Computed values

compound & space group & theory & volume [Å³/atom] \\
\hline
VO₃ & P6₃22, hexagonal & PBEsol & 11.2 \\
SrPd2GeP & I4mm & r2SCAN-L & 19.0 \\